DFT results

Q: What does r2SCAN+rVV10 give for C6H14CuN4O12 in P-1?
A: The ∂Eg/∂p is 18.5 meV/GPa, the calculated volumetric deformation potential of the energy gap is -0.30 eV, the calculated derivative of the smallest direct gap with respect to ln V is -0.34 eV and the bulk modulus under hydrostatic loading is 16.4 GPa.

Q: What does DFT-r2SCAN give for Fe5Mn in Cmmm?
A: The unscreened intraband plasma energy is 5.69 eV, the lowest principal unscreened plasma frequency is 5.35 eV, the first (lowest) plasmon energy is 8.90 eV, the solar-weighted absorptance of an optically thick sample is 40 %, the daylight transmission at 10 nm thickness is 29 % and the width of the hyperbolic frequency range is 0.00 eV.

Q: What does DFT-r2SCAN give for Chevrel-phase KMo6S8?
A: The avg. spin mag. moment per Mo (own + induced) is 0.22 μB.

Task: estimate the DFT-r2SCAN result for AlMn2Ti3 in P4/mmm.
Answer: optical dielectric constant (real part, 633 nm) 21 and optical dielectric constant (imaginary part, 633 nm) 36